DFT results

Task: estimate the r²SCAN+rVV10 result for Cs2CdGeS4 (No. 70).
Answer: mean electron mass 0.91 electron masses